Calculated properties

| Compound | Space group | Method | Remark | Highest zone-center phonon frequency [cm⁻¹] |
|---|---|---|---|---|
| monoclinic BaCa5 | No. 12 | SevenNet-l3i5 (machine-learned potential) | without LO-TO splitting | 138 |
| Ba2ScCAs | P-6m2 | DFT (PBE) | without LO-TO splitting | 260 |
| KO4Br | I41/a | SevenNet-l3i5 (machine-learned potential) | without LO-TO splitting | 856 |
| Ti5C2N3 | Immm | MACE-MPA-0 (machine-learned potential) | without LO-TO splitting | 625 |
| tetragonal Al3PAs2 | No. 119 | DFT (PBEsol) | without LO-TO splitting | 424 |
| orthorhombic ZrTiSi2 | No. 31 | PET-MAD-S 1.6 (machine-learned potential) | without LO-TO splitting | 418 |
| In2PSb | P3m1 | PET-OMat-S (machine-learned potential) | without LO-TO splitting | 275 |
| W2MoGeSi5 | Cm | PET-OMat-S (machine-learned potential) | without LO-TO splitting | 413 |